Computed values

- F-terminated α-cristobalite SiO2(101) (4.9 F nm⁻²), etch step (*O)3SiF + HF(g) → (*O)2SiF2 + *OH (HF breaking the Si-O back bond), A_cell = 1.63 nm²: r2SCAN+rVV10 d(Si–F) of the new bond in the product 1.58 Å, d(O–H) of the new bond in the product 0.96 Å